Relaxed structures from a DFT study of an O vacancy in amorphous In-Ga-Zn oxide (In:Ga:Zn = 1:1:2)

They can include metastable forms and reference structures, such as a clean host or a free molecule. Learned potentials proposed many of the starting structures, and made any amorphous part.

A periodic cell (Ga18In18O89Zn36, charge +2), relaxed in r2SCAN:
161
Lattice="12.7268 0 0 0 12.7268 0 0 0 12.7268" pbc="T T T"
O 8.813 2.413 0.037
O 2.322 8.594 0.011
O 2.524 3.323 0.18
O 5.338 10.067 0.19
In 4.441 2.525 0.431
O 4.32 0.24 0.47
Zn 10.218 8.916 0.693
Ga 10.522 2.484 0.783
Zn 7.83 0.976 0.939
Ga 2.147 4.978 0.877
O 11.228 0.683 0.99
O 11.041 4.408 0.981
In 5.58 5.884 1.015
O 12.127 8.507 1.042
O 7.891 5.021 1.127
O 1.383 11.447 1.131
Ga 9.631 5.656 1.188
O 3.506 6.166 1.189
Zn 8.11 10.927 1.257
Zn 2.66 7.852 1.734
O 6.401 2.004 1.769
O 10.772 10.541 2.199
O 6.291 11.563 2.339
O 8.791 12.489 2.278
Ga 10.682 12.389 2.409
O 3.823 2.369 2.53
Zn 7.198 3.728 2.526
O 1.322 4.754 2.477
O 5.784 7.644 2.511
In 5.44 9.692 2.519
In 5.018 0.542 2.623
O 8.274 9.271 2.566
O 10.596 2.521 2.726
Ga 2.174 11.152 2.723
In 12.26 3.856 2.836
O 9.416 6.554 2.768
O 3.357 9.691 2.77
O 5.671 4.908 2.922
Zn 12.631 8.69 2.929
Zn 7.704 7.416 2.96
O 3.016 12.65 3.34
O 1.554 7.683 3.395
Zn 2.191 1.725 3.492
Ga 9.809 9.723 3.538
O 0.879 10.394 3.912
In 4.441 3.599 4.113
O 8.267 3.9 4.135
O 11.896 5.415 4.135
Zn 1.579 5.823 4.114
O 11.048 8.445 4.061
In 7.532 11.941 4.104
O 11.455 12.583 4.085
O 0.654 2.592 4.161
Ga 9.522 2.607 4.198
Ga 10.574 6.675 4.167
In 5.105 6.617 4.352
O 5.741 0.425 4.663
O 8.476 1.086 4.687
O 3.474 5.359 4.652
O 6.328 10.12 4.713
In 2.429 9.09 4.815
O 7.153 6.954 4.897
O 9.015 10.597 4.981
Ga 12.475 11.379 5.056
Zn 12.178 1.459 5.156
Zn 3.787 0.083 5.325
O 3.244 2.03 5.277
O 4.308 8.308 5.31
Zn 6.852 1.922 5.468
Zn 8.035 5.247 5.549
Zn 7.562 8.812 5.463
O 10.651 2.622 5.69
O 5.835 3.508 5.652
O 3.483 10.951 5.698
O 9.933 6.09 5.772
Zn 11.725 4.892 6.047
O 1.075 5.219 6.028
Ga 4.97 9.948 5.974
O 0.642 12.714 5.957
In 1.982 3.373 6.281
O 11.774 10.18 6.28
Zn 9.47 1.066 6.393
O 1.468 8.341 6.508
Zn 2.001 6.56 7.112
O 8.624 8.738 7.058
In 9.811 10.469 7.07
O 7.891 1.855 7.277
Zn 5.119 2.968 7.34
O 10.313 12.415 7.256
O 0.54 2.293 7.365
Zn 9.812 7.013 7.41
Ga 0.057 9.084 7.352
O 8.15 4.931 7.473
O 3.846 6.521 7.609
Ga 0.849 0.49 7.687
O 5.594 9.666 7.691
O 3.322 3.592 7.87
Zn 8.992 3.368 8.005
O 11.621 4.904 7.971
O 11.564 7.842 8.046
O 5.284 1.152 8.083
Zn 4.744 8.035 8.299
Ga 7.045 1.006 8.708
Ga 4.068 5.069 8.682
O 2.267 12.517 8.669
In 12.151 3.125 8.933
O 5.787 4.306 8.878
O 0.597 10.008 8.905
Zn 10.547 0.281 9.006
Ga 12.128 6.36 9.025
In 7.92 8.582 9.046
O 7.537 11.998 8.967
O 10.218 2.367 9.065
Ga 7.348 5.505 9.051
O 1.249 6.669 9.117
O 12.493 0.232 9.183
O 9.043 6.882 9.191
O 6.32 7.086 9.195
Zn 5.902 10.871 9.179
O 9.774 10.087 9.312
In 3.918 0.627 9.537
Zn 11.507 9.709 10.029
Ga 1.069 11.721 10.019
O 3.842 8.485 10.115
In 1.769 8.573 10.06
O 7.242 2.034 10.223
O 0.873 3.69 10.279
O 3.716 5.457 10.443
O 7.015 9.762 10.433
Zn 5.659 3.24 10.506
O 4.894 11.814 10.543
O 8.215 4.775 10.572
Zn 1.828 5.421 10.614
O 11.499 5.758 10.652
O 9.932 0.159 10.831
Zn 9.127 2.012 10.807
Zn 4.944 6.907 10.8
In 8.559 11.283 10.779
O 4.029 2.154 10.91
Zn 9.592 6.123 10.896
O 12.623 8.463 11.047
O 2.229 10.712 11.14
Zn 2.032 2.477 11.227
O 12.284 11.163 11.284
O 1.364 0.624 11.396
In 11.925 0.441 11.768
O 11.437 2.509 11.812
Zn 12.23 4.271 11.813
Zn 3.796 9.518 11.849
Zn 7.644 3.982 12.223
O 6.123 7.2 12.249
Zn 6.956 8.891 12.2
Zn 12.159 7.019 12.315
Ga 5.551 11.846 12.28
O 5.677 4.035 12.402
O 0.889 5.635 12.364
O 7.342 12.222 12.417
O 8.761 9.804 12.507
In 0.635 9.868 12.648
Zn 2.526 12.334 12.563
O 10.048 6.959 12.659

A periodic cell (Ga18In18O89Zn36, charge +2), relaxed in HSE06:
161
Lattice="12.7268 0 0 0 12.7268 0 0 0 12.7268" pbc="T T T"
O 8.818 2.409 0.041
O 2.329 8.604 0.013
O 2.532 3.313 0.186
O 5.337 10.076 0.19
In 4.442 2.523 0.433
O 4.322 0.252 0.467
Zn 10.235 8.926 0.673
Ga 10.519 2.482 0.794
Zn 7.824 0.972 0.938
Ga 2.14 4.962 0.879
O 11.22 0.673 1.001
O 11.039 4.407 0.993
In 5.56 5.877 1.017
O 12.15 8.528 1.03
O 7.901 5.025 1.126
O 1.395 11.436 1.134
Ga 9.636 5.657 1.189
O 3.497 6.149 1.193
Zn 8.111 10.921 1.252
Zn 2.673 7.851 1.725
O 6.4 2 1.77
O 10.713 10.521 2.165
O 6.273 11.563 2.345
O 8.78 12.479 2.278
Ga 10.664 12.363 2.396
O 3.844 2.386 2.532
Zn 7.206 3.743 2.53
O 1.304 4.744 2.469
O 5.764 7.656 2.514
In 5.44 9.699 2.534
In 5.021 0.553 2.617
O 8.227 9.278 2.588
O 10.574 2.535 2.726
Ga 2.181 11.157 2.728
In 12.238 3.869 2.845
O 9.405 6.55 2.768
O 3.366 9.705 2.775
O 5.679 4.919 2.916
Zn 12.634 8.681 2.924
Zn 7.69 7.412 2.954
O 3.015 12.665 3.319
O 1.564 7.691 3.387
Zn 2.193 1.755 3.464
Ga 9.78 9.717 3.529
O 0.887 10.396 3.913
O 11.032 8.449 4.034
O 0.615 2.563 4.098
In 4.449 3.614 4.111
O 11.895 5.437 4.131
Zn 1.622 5.82 4.083
In 7.512 11.921 4.095
O 11.443 12.529 4.066
Ga 9.501 2.572 4.199
O 8.266 3.881 4.153
Ga 10.563 6.683 4.157
In 5.115 6.641 4.344
O 3.509 5.379 4.626
O 5.719 0.407 4.65
O 8.441 1.052 4.673
O 6.311 10.126 4.723
In 2.429 9.091 4.804
O 7.152 6.961 4.897
O 8.998 10.579 4.983
Zn 12.162 1.431 5.098
Ga 12.477 11.364 5.058
Zn 3.77 0.085 5.29
O 3.215 2.056 5.257
O 4.3 8.316 5.302
Zn 6.832 1.887 5.473
Zn 7.552 8.823 5.474
O 5.818 3.47 5.646
Zn 8.058 5.253 5.553
O 10.62 2.522 5.68
O 3.462 10.951 5.683
O 9.951 6.116 5.775
O 1.126 5.215 6.012
Ga 4.946 9.957 5.972
O 0.608 12.713 5.963
Zn 11.802 5.013 6.056
In 1.998 3.369 6.312
O 11.772 10.173 6.285
Zn 9.446 1.012 6.372
O 1.461 8.344 6.488
Zn 2.027 6.581 7.109
O 8.61 8.746 7.079
In 9.814 10.444 7.075
O 7.886 1.831 7.278
O 10.251 12.379 7.289
O 0.573 2.297 7.395
Zn 5.131 2.978 7.358
Zn 9.817 7.027 7.418
Ga 0.066 9.086 7.352
O 8.162 4.927 7.483
O 3.864 6.533 7.617
Ga 0.848 0.489 7.687
O 5.562 9.688 7.685
O 3.337 3.616 7.87
Zn 8.98 3.336 7.989
O 11.669 4.932 7.966
O 11.578 7.843 8.042
O 5.289 1.16 8.107
Zn 4.765 8.044 8.316
Ga 7.048 1.005 8.721
Ga 4.086 5.084 8.684
O 2.268 12.54 8.682
In 12.158 3.151 8.912
O 5.795 4.316 8.887
O 0.611 10.003 8.9
Zn 10.559 0.296 9.008
Ga 12.146 6.381 9.04
O 7.529 12.005 9.001
O 10.243 2.381 9.068
Ga 7.362 5.505 9.058
O 1.261 6.687 9.121
In 7.949 8.575 9.072
O 12.495 0.197 9.166
O 9.058 6.883 9.197
O 6.34 7.089 9.204
Zn 5.909 10.867 9.185
O 9.775 10.072 9.326
In 3.928 0.618 9.541
Zn 11.526 9.729 10.033
Ga 1.071 11.739 10.03
O 3.836 8.484 10.119
In 1.776 8.589 10.052
O 7.259 2.054 10.214
O 0.86 3.684 10.281
O 3.715 5.459 10.437
O 7.024 9.752 10.428
Zn 5.652 3.235 10.507
O 4.893 11.816 10.549
O 8.212 4.794 10.588
Zn 1.825 5.415 10.607
O 11.512 5.76 10.65
O 9.935 0.149 10.836
Zn 9.138 2.002 10.817
Zn 4.944 6.905 10.802
In 8.559 11.278 10.782
O 4.023 2.141 10.907
Zn 9.606 6.121 10.9
O 12.645 8.468 11.042
O 2.228 10.718 11.135
Zn 2.028 2.472 11.231
O 12.292 11.167 11.297
O 1.34 0.623 11.403
In 11.912 0.433 11.788
O 11.445 2.496 11.842
Zn 12.229 4.265 11.814
Zn 3.796 9.524 11.847
Zn 7.644 3.982 12.232
Zn 6.935 8.896 12.201
Zn 12.182 7.026 12.316
O 6.1 7.198 12.272
Ga 5.549 11.849 12.283
O 5.674 4.022 12.412
O 0.895 5.624 12.365
O 7.339 12.216 12.414
O 8.756 9.801 12.501
In 0.657 9.872 12.639
Zn 2.516 12.347 12.571
O 10.069 6.957 12.668

A periodic cell (Ga18In18O90Zn36), relaxed in r2SCAN:
162
Lattice="12.7268 0 0 0 12.7268 0 0 0 12.7268" pbc="T T T"
O 2.317 8.544 0
O 8.787 2.378 0.051
O 2.499 3.322 0.169
O 5.112 10.119 0.163
O 4.28 0.269 0.442
In 4.414 2.519 0.441
Zn 10.322 8.862 0.71
Ga 10.485 2.42 0.842
Zn 7.753 0.936 0.943
Ga 2.103 4.962 0.888
O 11.003 4.378 0.972
O 11.122 0.565 1.053
O 7.894 5.037 1.145
Ga 9.644 5.664 1.087
In 5.536 5.87 1.106
O 12.209 8.481 1.082
Zn 8.405 10.896 1.089
O 1.375 11.412 1.116
O 3.457 6.132 1.256
O 7.445 9.241 1.437
Zn 2.699 7.88 1.739
O 6.342 2.001 1.772
O 8.689 12.451 2.264
O 9.562 6.863 2.429
In 5.468 9.646 2.387
O 10.414 10.398 2.41
O 6.105 11.613 2.39
O 3.734 2.354 2.53
Zn 7.19 3.713 2.533
O 1.236 4.763 2.472
Ga 10.558 12.288 2.487
In 4.912 0.542 2.649
Zn 7.785 7.715 2.616
O 5.771 7.538 2.681
Ga 2.156 11.128 2.72
O 10.572 2.516 2.775
O 3.365 9.69 2.769
In 12.145 3.951 2.887
O 5.623 4.808 2.934
Zn 12.661 8.496 2.968
O 1.646 7.663 3.422
O 2.907 12.662 3.359
Zn 2.092 1.737 3.527
O 0.881 10.413 3.945
In 4.463 3.5 4.134
O 8.306 4.019 4.082
O 11.643 5.544 4.055
Zn 1.639 5.816 4.073
Ga 10.259 6.878 4.15
Ga 9.945 9.709 4.058
In 7.415 11.877 4.059
O 11.445 12.59 4.09
Ga 9.441 2.635 4.219
O 0.58 2.666 4.225
O 8.713 8.351 4.208
O 11.308 8.434 4.285
O 8.354 1.115 4.532
In 5.029 6.552 4.473
O 5.646 0.391 4.709
O 3.431 5.21 4.705
In 2.419 9.133 4.847
O 6.379 10.035 4.751
O 9.111 11.017 5.117
Ga 12.469 11.399 5.08
Zn 12.121 1.516 5.242
Zn 3.718 0.07 5.348
O 3.184 2.019 5.277
O 4.236 8.298 5.388
Zn 6.784 1.771 5.562
O 6.717 6.672 5.591
Zn 7.393 8.474 5.596
O 5.862 3.424 5.669
Zn 7.857 5.133 5.653
O 3.493 10.943 5.729
O 10.456 2.495 5.787
O 9.795 6.118 5.769
O 0.631 0.019 5.958
Zn 11.691 5.213 5.962
O 1.031 5.319 5.954
Ga 4.993 9.931 5.974
Zn 9.392 0.626 6.079
In 1.941 3.456 6.205
O 11.671 10.244 6.298
O 1.423 8.401 6.54
Zn 1.971 6.615 7.092
O 7.948 1.576 7.201
O 8.521 8.784 7.18
In 9.679 10.523 7.221
O 0.52 2.327 7.309
Zn 9.741 7.117 7.348
Ga 12.692 9.127 7.326
O 10.35 12.43 7.326
Zn 5.101 2.93 7.356
O 8.172 4.634 7.498
Zn 9.231 3.095 7.563
O 3.803 6.462 7.6
Ga 0.867 0.536 7.684
O 5.556 9.63 7.728
O 3.28 3.557 7.82
O 11.666 4.947 7.859
O 11.512 7.847 8.008
O 5.305 1.098 8.058
Zn 4.804 7.932 8.226
Ga 7.071 0.902 8.684
Ga 4.028 5.01 8.67
O 2.273 12.528 8.656
In 12.171 3.213 8.879
O 5.745 4.239 8.876
O 0.539 10.027 8.885
Zn 10.584 0.439 9.002
Ga 7.394 5.342 9.007
Ga 12.093 6.372 8.97
O 7.558 11.88 8.971
O 10.264 2.443 9.081
O 1.215 6.665 9.085
O 9.027 6.75 9.128
O 12.52 0.26 9.168
O 6.331 6.962 9.22
In 7.919 8.473 9.19
O 9.759 10.019 9.348
Zn 5.939 10.75 9.255
In 3.948 0.585 9.521
In 1.741 8.59 9.947
Ga 1.043 11.744 10.011
O 3.812 8.424 10.051
Zn 11.456 9.723 10.135
O 7.202 1.932 10.203
O 0.875 3.661 10.275
O 3.658 5.394 10.423
Zn 5.663 3.174 10.509
O 4.922 11.788 10.532
O 8.207 4.671 10.604
Zn 1.776 5.418 10.593
O 11.525 5.639 10.563
O 7.08 9.678 10.617
O 9.929 0.246 10.802
Zn 9.079 2.095 10.763
Zn 9.623 5.988 10.817
Zn 4.902 6.826 10.77
In 8.638 11.286 10.79
O 4.001 2.123 10.885
O 12.629 8.437 11.03
O 2.213 10.689 11.086
Zn 2.016 2.436 11.223
O 12.312 11.159 11.277
O 1.33 0.598 11.414
In 11.864 0.384 11.834
Zn 12.23 4.214 11.837
Zn 3.729 9.478 11.753
O 11.498 2.452 11.953
Zn 7.607 3.96 12.283
Zn 12.161 6.995 12.281
O 5.957 7.145 12.287
Ga 5.524 11.843 12.298
O 5.651 4.006 12.394
O 0.86 5.612 12.356
Zn 6.725 8.882 12.372
O 9.512 10.19 12.368
O 7.325 12.161 12.418
O 10.101 6.928 12.506
In 0.662 9.828 12.626
Zn 2.512 12.319 12.559
